Hf7ZrO16 (space group P-1, no. 2) | r2SCAN+rVV10 | elongation ratio of the Wulff shape 1.11 | Wulff shape flatness 1.054 | Wulff area fraction of the main facet family 15 % | weighted surface energy of the Wulff shape 1.75 J/m2 | formation energy of a 5 nm nanoparticle -3.693 eV atom⁻¹ | ECS sphericity 0.92
Rb2LiFeF6 (space group Fm-3m, no. 225), (331) surface | r2SCAN+U (remark: perhaps lowered by a distortion) | γ_surf 0.5 J/m2
InTe2Se (space group P21/c, no. 14) | r2SCAN+rVV10 | calculated E_gap 0.5 eV
CrB-type YCo (space group Cmcm, no. 63) | DFT (r2SCAN) | volumetric mass density 5.87 g/cm3 | energy relative to the most stable decomposition products 17 meV atom⁻¹ | cohesive energy (E_coh) 4.52 eV atom⁻¹ | N(E_F) 0.26 per eV per atom
WMoB (space group Fmmm, no. 69), (100) surface | RPBE | ΔE_H (RPBE) -0.73 eV | ΔE_N (RPBE) -1.73 eV | DFT-RPBE ΔΔE_ads(H − N) 0.996 eV
HfTaSe4 (space group Pm, no. 6) | DFT (r2SCAN) | V/N 25 Å³/atom
Cu2CdSiTeS3 (space group Cm, no. 8), (111) surface | HSE06, as a correction to r2SCAN (remark: a learned potential puts a cut that couldn't be used 0.12 J/m² lower) | HSE06 electron affinity 4.00 eV | HSE06 E_vac − E_VBM at the most stable surface 5.71 eV
PbLaCuS3 (space group Pnma, no. 62) | hybrid DFT (HSE06) | calculated E_gap 2.3 eV; vs experimental value: PbLaCuS3 (orthorhombic): band gap 1.5 eV (approximate)
DyNiSn (space group Pnma, no. 62) | DFT (r2SCAN) | formation energy -0.7 eV atom⁻¹
RbNaTiO3 (space group C2/c, no. 15) | DFT (r2SCAN) | K_0 68 GPa
RbBiO2 (space group C2/c, no. 15) | DFT (r2SCAN) | formation energy -1.5 eV atom⁻¹
Dy2GaSi (space group Amm2, no. 38) | DFT (r2SCAN) | formation energy -0.9 eV atom⁻¹
Ca2Sc2O5 (space group C2/m, no. 12) | DFT (r2SCAN) | volumetric mass density 3.59 g/cm3 | energy relative to the most stable decomposition products 75 meV atom⁻¹ | cohesive energy (E_coh) 6.44 eV atom⁻¹
Ti6GaSi (space group P-6m2, no. 187), (20-21) surface | DFT (r2SCAN) | γ_surf 2.0 J/m2
Ba8Pt8WTe7O48 (space group P312) | r2SCANh | V/N 15 Å³/atom
NbS (space group Fm-3m), no spin | DFT (r2SCAN) | calculated E_gap 0.0 eV